Calculated properties

NbPdCu4 intermetallic (F-43m, no. 216), B_i^{×} center, 24-atom cell; TASK; density of states within about 0.4 eV of the Fermi level: 0.420 states/eV per atom
CaAuF4 (I4/mcm), neutral Au vacancy, 24-atom cell; DFT (r2SCAN) (remark: doubtful: the average over energy may be far from the value at the Fermi level itself, and can even change the other way); density of states within about 0.4 eV of the Fermi level: 0.315 states/eV per atom
Fr2TlAlF6 (Fm-3m), Zn substituting for Al, 1 in 4; r²SCAN+D3(BJ) (remark: doubtful); net spin moment of the cell: 0.250 μB; largest spin moment on one atom: 0.029 μB
RuPdO4 (Cmmm); DFT (PBEsol) (remark: without LO-TO splitting); highest zone-center phonon: 709 cm⁻¹
2H delafossite CuAlO2; DFT (r2SCAN); lattice constant a: 2.843 Å; lattice constant c: 11.31 Å; vs measured: a = 2.863, c = 11.314 Å (delafossite, 2H)
CdSiSb2, film, in (110) orientation,, about 9 Å thick (on the ordered crystal's own axes), with Bi for the outermost Sb; hybrid DFT (HSE06); ionization energy: 4.70 eV
Mg14YMn intermetallic (P-6m2, no. 187), Cd_Mg center (next to 12 Mg), 1 in 42; DFT (r2SCAN); density of states within about 0.4 eV of the Fermi level: 0.477 states/eV per atom; spin polarisation near the Fermi level: -11.47 %; net spin moment of the cell: 14.46 μB; largest spin moment on one atom: 4.181 μB
MgB2F8 (C2/m), neutral B vacancy, 33-atom cell, from the pure elements; SevenNet-l3i5+D3(BJ) (machine-learned potential); formation energy: 13.55 eV